In3AlAs3Sb in Pmm2 by HSE → bulk modulus B0 58 GPa
ordered Mg0.75Cd0.25S0.25Se0.25Te0.5 in Cm by PET-MAD-S 1.6 (machine-learned potential) → bulk modulus B0 44 GPa
GaCuLa2Sb in P4/mmm by GGA-PBEsol → bulk modulus B0 59 GPa
AgIrCa in Imma by GGA-PBEsol → bulk modulus B0 119 GPa
ordered Ta1.5Nb1.5Pt in Pmm2 by MACE-MPA-0 (machine-learned potential) → bulk modulus B0 230 GPa
CsCd2BO3BrCl in R3 by GGA-PBEsol → bulk modulus B0 25 GPa
SrGeBr6 in Fm-3m by BEEF-vdW → bulk modulus B0 17 GPa
diindium pentatelluride(I) in Cc by PET-MAD-S 1.6+D3(BJ) (machine-learned potential) (remark: doubtful) → bulk modulus B0 19 GPa
ZnCd4SSe4 in Imm2 by GGA-PBEsol → bulk modulus B0 56 GPa
Ga2Sc2YN5 in R-3m by GGA-PBEsol → bulk modulus B0 204 GPa
Au3RhV4 in I4/mmm by SevenNet-0 (machine-learned potential) → bulk modulus B0 164 GPa
YScGa2 in Amm2 by GGA-PBEsol → bulk modulus B0 77 GPa
AgLaMg2 in F-43m by SevenNet-l3i5 (machine-learned potential) → bulk modulus B0 44 GPa
SnBaN2 in I-42d by GGA-PBEsol → bulk modulus B0 87 GPa
Ta2ZrNbSi2 in I4mm by HSE → bulk modulus B0 184 GPa
VWNb2C4 in P3m1 by GGA-PBEsol → bulk modulus B0 313 GPa